Calculated properties

SrZnBiH [P3m1] was studied in PBEsol, where its softest optical mode frequency at q = 0 (negative if unstable) equals 98.57 cm⁻¹.